Compound  Case  Theory  Remark  Result
amorphous Sc₂O₃  C_Sc defect, average over sites  hybrid DFT (HSE06)  this method missed its lab check; a learned potential made the glass; only 1 of 6 sites gave a value  vertical transition level (0 → -1) relative to the valence band maximum 5.26 eV; E_CBM − ε_vert(0→-1) 0.41 eV
amorphous ZrO₂  Liᵢ defect, average over sites  hybrid DFT (HSE06)  this method missed its lab check; a learned potential made the glass; only 1 of 6 sites gave a value  vertical transition level (0 → +1) relative to the valence band maximum 3.48 eV; E_CBM − ε_vert(0→+1) 1.50 eV